MS0 predicts that BaBiSbO4 in C2/m, #12 (remark: doubtful: it includes the strain energy of another functional's geometry) has a formation energy from the elements of -1.9 eV per atom.